Computed values

Formula	Case	Method	Remark	Thermodynamic threshold (T = 0 K) [eV]
gas-phase dissociative ionization e⁻ + Rh(hfac)(C2H4)2 → Rh(hfac)(C2H4)⁺ + C2H4 + 2 e⁻	hfac: hexafluoroacetylacetonato	r2SCAN-D4//ωB97X-D3(BJ)	not checked against measurements	9.77